{"compound": "C20H28Cd3N2O20", "space_group": "P-1", "method": "r²SCAN+rVV10", "B/G": 2.19, "longitudinal elastic wave velocity (vl) [km s⁻¹]": 4.66, "transverse speed of sound [km s⁻¹]": 2.48, "average sound velocity [km s⁻¹]": 2.77, "TD [K]": 395, "κph,min [W m⁻¹ K⁻¹]": 1.2}